Calculations on KMoTeO6 (P-31c) with r2SCAN yield a maximum sphere-projected spin moment of 0.43 μ_B. With r2SCAN, we obtain for intermetallic Ni6PdAl (P4/mmm) a magnetic moment per atom of 0.42 Bohr magnetons per atom.